First-principles data

PBE run on GeSiN₂O [P2₁], -2% axial strain in the [010] direction finished: energy difference ΔE with respect to the unstrained lattice = 4.519 meV per atom, uniaxial stress (tension positive) = -5.021 GPa
PET-MAD-S 1.6 (machine-learned potential) run on wurtzite AlN [P63mc], +3% uniaxial strain along [11-20] finished: energy difference ΔE with respect to the unstrained lattice = 9.216 meV per atom, uniaxial stress (tension positive) = 9.218 GPa
MACE-MPA-0 (machine-learned potential) run on ordered InSb₀.₅As₀.₅ [P-4m2], -1.5% axial strain in the [001] direction finished: energy difference ΔE with respect to the unstrained lattice = 0.648 meV per atom, uniaxial stress (tension positive) = -0.412 GPa
PBE run on wurtzite CuCl [P6₃mc], -2% axial strain in the [11-20] direction finished: energy difference ΔE with respect to the unstrained lattice = 0.809 meV per atom, uniaxial stress (tension positive) = -0.561 GPa
PW91 run on Pb₃Sn₃Si₂ [P3m1], +1% axial strain in the [1-100] direction (remark: doubtful: it includes the strain energy of another functional's geometry) finished: energy difference ΔE with respect to the unstrained lattice = 0.963 meV per atom
PBEsol run on C49 TiSi₂, (001) biaxial strain, ε = +0.75% finished: energy difference ΔE with respect to the unstrained lattice = 1.160 meV per atom, mean in-plane stress (negative in compression) = 1.981 GPa
RPBE run on InAlAsBi [Pmm2], +2.4% shear, axes [010] and [001] finished: energy difference ΔE with respect to the unstrained lattice = 1.625 meV per atom, tangential stress = 0.668 GPa
LDA run on ordered Mg₀.₅Zn₀.₅O [R3m], (0001) biaxial strain, ε = +1.2% finished: energy difference ΔE with respect to the unstrained lattice = 2.748 meV per atom, mean in-plane stress (negative in compression) = 3.139 GPa
PBEsol run on FeTeSe [Pmn2₁], +1.5% axial strain in the [010] direction finished: energy difference ΔE with respect to the unstrained lattice = 2.157 meV per atom, uniaxial stress (tension positive) = 2.594 GPa
LDA run on NaO₄I [I4₁/a], -1.2% axial strain in the [110] direction finished: energy difference ΔE with respect to the unstrained lattice = 0.403 meV per atom, uniaxial stress (tension positive) = -0.766 GPa
PET-OMAD-S (machine-learned potential) run on Ag₃As [P6₃cm], (0001) biaxial strain, ε = +1.5% finished: energy difference ΔE with respect to the unstrained lattice = 3.113 meV per atom, mean in-plane stress (negative in compression) = 1.856 GPa
optB88-vdW run on W₄Nb₃ [Cm], +1.5% shear, axes [010] and [001] finished: energy difference ΔE with respect to the unstrained lattice = 1.344 meV per atom, tangential stress = 1.674 GPa
SevenNet-0+D3(BJ) (machine-learned potential) run on gamma-GaSe [R3m], +1.6% biaxial strain in the (0001) plane finished: energy difference ΔE with respect to the unstrained lattice = 3.919 meV per atom, mean in-plane stress (negative in compression) = 1.527 GPa
PBE run on Cd4Se3S [P-43m], -0.5% biaxial strain in the (001) plane finished: energy difference ΔE with respect to the unstrained lattice = 0.241 meV per atom, mean in-plane stress (negative in compression) = -0.214 GPa
EAM (force field) run on W7Mo [C2/m], +0.5% biaxial strain in the (001) plane finished: energy difference ΔE with respect to the unstrained lattice = 1.354 meV per atom, mean in-plane stress (negative in compression) = 2.720 GPa
MACE-MPA-0 (machine-learned potential) run on CdAlGaS4 [I-4], -1% biaxial strain in the (110) plane finished: energy difference ΔE with respect to the unstrained lattice = 1.204 meV per atom, mean in-plane stress (negative in compression) = -0.834 GPa
MS2 run on InAl₂Ga₃N₃P₃ [P31m], (11-20) in-plane biaxial strain of +3%, no out-of-plane cell relaxation finished: energy difference ΔE with respect to the unstrained lattice = 23.84 meV per atom, mean in-plane stress (negative in compression) = 7.516 GPa
SevenNet-l3i5 (machine-learned potential) run on HfTiSe2Te2, sheet, +1.5% uniaxial strain along a shortest lattice vector, other dimensions held finished: energy difference ΔE with respect to the unstrained lattice = 1.211 meV per atom, uniaxial stress as force per unit width (positive for tension) = 0.614 N/m
r²SCAN run on TaCuS₃ [Pnma], (001) in-plane biaxial strain of +1.5%, no out-of-plane cell relaxation finished: energy difference ΔE with respect to the unstrained lattice = 3.665 meV per atom, mean in-plane stress (negative in compression) = 2.025 GPa
PBE run on ordered AlSb₀.₂₅As₀.₇₅ [P-43m], (001) in-plane biaxial strain of +1.5%, no out-of-plane cell relaxation finished: energy difference ΔE with respect to the unstrained lattice = 4.683 meV per atom, mean in-plane stress (negative in compression) = 1.968 GPa
MACE-MPA-0 (machine-learned potential) run on ordered SnS₁.₅Te₀.₅ [Ima2], +4.5% shear, axes [100] and [001] finished: energy difference ΔE with respect to the unstrained lattice = 2.500 meV per atom, tangential stress = 0.646 GPa
PET-OMat-S (machine-learned potential) run on ZrHfSi₂O₈ [I-4m2], (110) biaxial strain, ε = +0.5% finished: energy difference ΔE with respect to the unstrained lattice = 0.544 meV per atom, mean in-plane stress (negative in compression) = 1.571 GPa
PET-OMat-S (machine-learned potential) run on InAl2N3 [P3m1], +3% uniaxial strain along [11-20], other dimensions held finished: energy difference ΔE with respect to the unstrained lattice = 9.803 meV per atom, uniaxial stress (tension positive) = 8.216 GPa
PBEsol run on orthorhombic Ca₂Si, +1.8% shear, axes [100] and [010] finished: energy difference ΔE with respect to the unstrained lattice = 0.969 meV per atom, tangential stress = 0.649 GPa